Calculated properties

## AuNi2Sn [P4/mmm]
PET-OMat-S (machine-learned potential) results
bulk modulus: 145 GPa